{"compound": "Bi2LaBa7Se4", "space_group": "P1, triclinic", "system": "large pair separation", "method": "r2SCAN meta-GGA", "shortest La–La distance [Å]": 5.064}